DFT results

N12 gives a neutral Ga vacancy in GaAl3PSb3 (R3m) (32-atom cell) a DOS within ~0.4 eV of E_F of 0.287 states/eV per atom.
HSE12s gives the (110) face of Ni3Fe (P4/mmm, #123) (7.0 Å thick film) a computed E_gap of 0.0 eV.
hybrid DFT (HSE06) gives a neutral vacancy on the P sublattice (VP) (next to 4 In) in In3GaP3As (Amm2, #38) (periodic cell with 32 atoms) (remark: doubtful: a missing or small moment may come from starting with too little spin, or none) a computed largest gap near E_F of 0.922 eV, a net magnetic moment of the simulation cell (spin only) of 0.000 Bohr magnetons and a highest spin moment of any atom of 0.000 Bohr magnetons.
hybrid DFT (HSE06) predicts that the (101) face of Nb4Sn3 (I4/mmm, #139) (3.5 Å thick film) has a computed E_gap of 0.0 eV.
hybrid DFT (HSE06) gives hcp Ba (P63/mmc) a DOS within ~0.2 eV of E_F of 1.263 states/eV per atom and a mean Fermi velocity ⟨v_F⟩ of 2.981 10⁵ m/s.
hybrid DFT (HSE06) predicts that the (001) face of LiLuS2 (I41/amd, #141) (8.1 Å thick film) has a γ_surf of 0.5 J m-2.
DFT (r2SCAN) gives the (11-20) surface of MnFe2Ni (P-6m2) (6.1 Å film) a DOS within ~0.2 eV of E_F of 0.707 states/eV per atom, a spin polarization around the Fermi energy of -63.08 % and a highest spin moment of any atom of 4.194 Bohr magnetons.
DFT (PBEsol) gives D019 Ni3In a cell length a of 5.266 Å and a cell parameter along the c axis of 4.165 Å. Experimentally, Ni3In (P63/mmc) has a = 5.32 Å (Ni3Sn type).
DFT-LDA predicts that the (100) surface of Hf3Si (I4/mmm) (4.1 Å film) has a DOS within ~0.2 eV of E_F of 1.211 states/eV per atom.
DFT (PBEsol) predicts that the (100) face of BaIrNiAs2 (I-4m2, #119) (8.0 Å thick film) has a computed E_gap of 0.0 eV.
HSE12s gives a neutral vacancy on the Cs sublattice (VCs) in CsCu4S3 (P4/mmm, #123) (periodic cell with 32 atoms) a DOS within ~0.4 eV of E_F of 0.424 states/eV per atom.
DFT (r2SCAN) predicts that the (001) surface of Co2PtNi8 (C2/m) (10.7 Å film) has an average nearest-neighbor distance ⟨d_NN⟩ of 2.413 Å, a height difference between the highest and lowest nuclei in the film of 10.20 Å and a minimum interatomic distance of 2.375 Å.
r2SCAN+SOC predicts that the (101) face of NbW4Mo5 (P4/mmm, #123) (9.3 Å thick film) has a DOS within ~0.2 eV of E_F of 0.777 states/eV per atom.
DFT (PBEsol) gives Mg substituting for Ca (MgCa) in CaZn (P63/mmc, #194) (25% Mg doping) a DOS within ~0.4 eV of E_F of 0.632 states/eV per atom.
DFT (r2SCAN) gives a neutral P vacancy (next to 6 Ru and 3 Zr) in ZrRuP (P31m) (27-atom cell) a DOS within ~0.4 eV of E_F of 0.425 states/eV per atom.
DFT (PBEsol) predicts that Sn substituting for Al (SnAl) in Pt2CuAl (P4/mmm, #123) (substituted fraction x = 1/8) has a substitution energy of 1.5 eV.
DFT (PBEsol) gives Ti4In9Hg (Pm, #6) (distant pair) (remark: doubtful: the reference from which the result counts may be unsound) a pair interaction energy (negative = attractive) of 0.020 eV.
DFT (r2SCAN) predicts that a neutral N interstitial (N(i)) in Cr8Co (I4/mmm, #139) (27-atom cell, Co-rich growth conditions) (remark: doubtful) has a formation energy of -0.3 eV.
DFT (PBEsol) gives dimanganese arsenide (Mn2As) (F-43m, #216) (remark: doubtful) a total magnetic moment per atom of 0.3 μ_B/atom.
r2SCAN+D3(BJ)-ATM predicts that Ta7Mo (Pmmm, #47) has a DOS within ~0.4 eV of E_F of 1.101 states/eV per atom.
PET-MAD-S 1.6 (machine-learned potential) predicts that the (10-10) face of Y4Zn3Al (R-3m, #166) (4.3 Å thick film) has a γ_surf of 1.2 J m-2.
WC gives ordered In0.75Ga0.25Sb (Amm2, #38) a computed E_gap of 0.0 eV.
DFT (r2SCAN) predicts that Sb substituting for Te (next to 3 Cd and 1 Hg) in MgCd2Hg4Te7 (Cm) (1 in 21) has a cell length a of 20.19 Å, a b of 4.625 Å, a cell parameter along the c axis of 11.34 Å, a mean distance between the dopant and its 4 nearest neighbours of 2.746 Å and a lattice volume change on a per-atom basis of -0.260 %.
DFT (r2SCAN) predicts that the (110) face of Co5Si (P4/mmm, #123) (3.6 Å thick film) (remark: doubtful: it includes the strain energy of another functional's geometry) has a γ_surf of 2.2 J m-2.
DFT-LDA gives a 2D sheet of vanadium oxymonochloride (VOCl) (Pmmn, #59) (2-layer) a workfunction of 5.4 eV.
DFT (PBEsol) gives the (11-20) face of CsPrS2 (R-3m, #166) (4.2 Å thick film) a highest spin moment of any atom of 1.954 Bohr magnetons.
r2SCAN+rVV10 predicts that the (110) surface of Ti3Co5Al2 (P4/mmm) (8.2 Å film) (remark: doubtful) has a total magnetic moment per atom of 0.2 μ_B/atom.
SCAN+rVV10 predicts that PdNi3B2 (Fmm2, #42) (remark: doubtful: it includes the strain energy of another functional's geometry) has an enthalpy of formation of -0.2 eV/atom.
DFT (r2SCAN) predicts that the (010) face of Ir5RhAl6 (Cmmm, #65) (6.3 Å thick film) has an average nearest-neighbor distance ⟨d_NN⟩ of 2.552 Å, a height difference between the highest and lowest nuclei in the film of 4.370 Å and a minimum interatomic distance of 2.509 Å.
DFT (PBEsol) predicts that the (100) face of La2Ni4P3 (I-4m2, #119) (5.9 Å thick film) has a workfunction of 3.7 eV.
DFT (r2SCAN) gives Ge substituting for C (Ge(C)) (next to 3 Hf and 3 V) in Hf2VC3 (P-3m1, #164) (substituted fraction x = 1/12) a DOS within ~0.4 eV of E_F of 0.328 states/eV per atom.
HISS gives KSnH (P-1, #2) a computed largest gap near E_F of 1.021 eV and a computed energy separation between the highest filled and lowest empty states of 1.021 eV.